- mono-F-terminated Si(111), one F per top-layer Si, etch step (*Si)SiF3 → *SiF + SiF2(g) (SiF2 leaving; once the site has reacted with 2 F2), 1.15 nm² slab cell: r2SCAN+rVV10 (remark: an adsorbed atom starts beneath the surface) zero-point vibrational energy correction to the reaction energy, final state the separated products -0.08 eV